First-principles data

PbLuMn2Te8 (P4mm), wavelength: 633, thickness: 10 / r2SCAN+rVV10 / least plasma energy over polarisations: 0.21 eV / ratio of the second-greatest to the greatest of the three principal plasma energies: 1 / width of the clear window above the lowest plasmon: 0.00 eV / reflectance at 633 nm: 44 % / plasmonic quality −ε1/ε2 at 633 nm: 0.00 / lightness L*: 58
BaSrMn2O6 (Fm-3m) / r2SCAN+U / magnetic moment: 0.0 μB/atom
ScMoC2 (R-3m) / PBEsol / formation energy: -0.4 eV/atom
Mn2CuBi2 (P-6m2) / r2SCAN / largest atomic moment: 4.14 μB / magnetisation: 0.88 T / size of the spin polarisation at Fermi level: 5 % / lead of parallel spins over the best other order: 99 meV per magnetic atom
TaSbO4 (C2/c) / r2SCANh, of the electrons alone, at long wavelengths / birefringence: 0.175 / refractive index: 2.279 [experiment: TaSbO4 (stibiotantalite, Pna21): size of the birefringence = 0.08 (single crystal, at 589 nm), refractive index = 2.404 (at 589 nm, middle principal value)]
wurtzite-kesterite Ag2ZnSiS4 / fully quasi-harmonic phonons in HSE06 (with r2SCAN's k-mesh correction) / mean linear thermal expansion at 300 K in the full quasi-harmonic approximation by HSE06: 11.4 10⁻⁶/K
Cu2WO4 (P-1) / Boltzmann equation in r2SCAN / mean lattice thermal conductivity at 300 K by the Boltzmann equation in r2SCAN: 1.20 W/(m K) / lattice thermal conductivity in its worst direction at 300 K by the Boltzmann equation in r2SCAN: 0.72 W/(m K) / ratio of the best direction's lattice thermal conductivity to the worst's at 300 K by the Boltzmann equation in r2SCAN: 2.32 / mean width of the phonons, as a share of their frequency, at 300 K by the Boltzmann equation in r2SCAN: 3.79 % / share of the lattice thermal conductivity that is tunnelling between modes at 300 K by the Boltzmann equation in r2SCAN: 30.15 %
LiGaGe2Si5As2 (P31m) / r2SCAN+rVV10, from the elastic constants / longitudinal sound speed of a polycrystal: 5.49 km/s / shear sound speed of a polycrystal: 2.97 km/s / Debye temperature from the elastic constants: 338 K
Ag2Ni3Mn3FePt(AsO4)2(PO4)4 (P1) / r2SCAN+U / largest atomic moment: 4.27 μB / magnetisation: 0.00 T / lead of parallel spins over the best other order: -7 meV per magnetic atom
Be2B3C2N7 (P1) / HSE06 / calculated least direct gap: 3.40 eV
Ca4Nd2Sn2CO (P4/mmm) / r2SCAN / density: 4.87 g/cm³ / energy above competing phases: 23 meV/atom / states at Fermi level: 0.08 per eV per atom
Ba2CdTaO6 (Fm-3m) / G0W0@r2SCAN / narrowing of the bands at the Fermi level by G0W0 from r2SCAN: -1 % / occupied bandwidth by G0W0 from r2SCAN: 5.31 eV / quasiparticle weight Z at the Fermi level by G0W0 from r2SCAN: 0.54
Li2Lu2Y4N7 (R-3m) / r2SCAN / volume: 13 Å³/atom
Al2O3 (aluminum(III) oxide) (R3m), temperature: 300, grain: 1 / Boltzmann equation in the hybrid HSE06 / mean lattice thermal conductivity at 300 K by the Boltzmann equation in HSE06: 16.87 W/(m K) / lattice thermal conductivity in its worst direction at 300 K by the Boltzmann equation in HSE06: 16.64 W/(m K) / ratio of the best direction's lattice thermal conductivity to the worst's at 300 K by the Boltzmann equation in HSE06: 1.04 / mean width of the phonons, as a share of their frequency, at 300 K by the Boltzmann equation in HSE06: 2.18 % / share of the lattice thermal conductivity that is tunnelling between modes at 300 K by the Boltzmann equation in HSE06: 3.00 % / mean lattice thermal conductivity in grains of 1 nm at 300 K by the Boltzmann equation in HSE06: 2.45 W/(m K) [experiment: Al2O3 (R-3c): thermal conductivity = 29 W/(m K) (99% alumina)]
Mg2Ti5N7 (C2/m) / r2SCAN / contrast of the reflectance between polarisations at 633 nm: 17 points / mean ε2 of the transitions between bands from 800 to 2500 nm: 14.9 / mean absorption of a small sphere in water from 700 to 1350 nm: 19.9 μm² per μm³ / mean absorption of a small sphere in water from 400 to 700 nm: 14.3 μm² per μm³
FeCo4Ni2CuB4 (11-1) (Pm) / r2SCAN / surface energy: 2.5 J/m2
Pa2Ir2Sn (P4/mbm) / r2SCAN / density: 15.01 g/cm³ / energy above competing phases: -70 meV/atom / cohesive energy: 6.97 eV/atom / states at Fermi level: 0.616 per eV per atom
Sc4NbN5 (I4/m), double counting: following, bands: r2scan, kelvin: 600, wavelength: 633 / r2SCAN+DMFT at 600 K with no U on the anions, paramagnetic, from the conductivity under 0.5 eV / plasma energy of the conductivity under 0.5 eV by DMFT: 4.74 eV
MgSe2 (Pnnm) / HSE06 / calculated least direct gap: 2.16 eV
MnBe3 (P63/mmc) / r2SCAN / calculated band gap: 0.0 eV
Hf10CuGa2Sb5 (Cm) / HSE06 / calculated band gap: 0.0 eV
TiSBr (Pmmn) / r2SCAN+rVV10 / density: 4.07 g/cm³ / energy above competing phases: 20 meV/atom / states at Fermi level: 0.33 per eV per atom
MgAs4 (P4_12_12), temperature: 300 / derived from AMSET without the carriers' screening of phonons (r2SCAN's bands fitted to HSE06's, with spin-orbit coupling), and from the phonons' Boltzmann equation (r2SCAN+rVV10) / peak figure of merit with electrons at 900 K for the lattice scaled from 300 K: 1.52
ScMg3Al5C6 (Cm) / r2SCANh / static dielectric constant: 25
Mn5TiO12 (Cmmm), gap: HSE06, wavelength: 193, thickness: 500 / r2SCAN with independent particles and HSE06's gap / spread of the onset of absorption between polarisations: 0.54 eV / absorption coefficient at 193 nm: 102.10 per μm / limiting solar efficiency of a film 500 nm thick: 19.1 % / electronic permittivity by independent particles: 7.88
Fe3Ni (10-11) (R-3m) / r2SCAN / surface energy: 2.6 J/m2
Rb2TiMo3O12 (C2) / r2SCAN / calculated least direct gap: 3.40 eV
Na3PaO4 (P2/c) / HSE06 / calculated band gap: 5.2 eV
CaAuI (P-3m1) / optB86b-vdW / formation energy: -1.1 eV/atom
GeAs2Se4 (R-3m) / r2SCAN+rVV10 / volume: 23 Å³/atom
Zr3RuOs2 (P-3m1) / r2SCAN / magnetic moment: 0.0 μB/atom
KCu3O2 (P-3m1) / r2SCAN+rVV10 / bulk modulus: 23 GPa